Computed values

crystal  space group  method  result
rhombohedral Na4In3RuO8  R-3m  DFT (r2SCAN)  average Na Bader charge 0.87 e; average In Bader charge 1.87 e; average Ru Bader charge 1.45 e; average O Bader charge -1.32 e
cubic La6Sn2CO  Fm-3m  DFT (r2SCAN)  average La Bader charge 1.26 e; average Sn Bader charge -1.99 e; average C Bader charge -2.07 e; average O Bader charge -1.48 e
cubic Rh2NbIn  Fm-3m  DFT (r2SCAN)  average Rh Bader charge -0.91 e; average Nb Bader charge 1.35 e; average In Bader charge 0.47 e
PtAu3  I4/mmm  DFT (r2SCAN)  average Pt Bader charge -0.09 e; average Au Bader charge 0.03 e
Cs2KNaSe2  Ibam  r2SCAN+rVV10  average Cs Bader charge 0.74 e; average K Bader charge 0.75 e; average Na Bader charge 0.82 e; average Se Bader charge -1.53 e
monoclinic Tl2Bi2US6  C2/m  r2SCAN+rVV10  average Tl Bader charge 0.64 e; average Bi Bader charge 1.37 e; average U Bader charge 2.10 e; average S Bader charge -1.02 e
MgTi  Cmme  DFT (r2SCAN)  average Mg Bader charge 0.78 e
orthorhombic HfTa5Ru6  Cmmm  DFT (r2SCAN)  average Hf Bader charge 1.59 e; average Ta Bader charge 1.18 e; average Ru Bader charge -1.25 e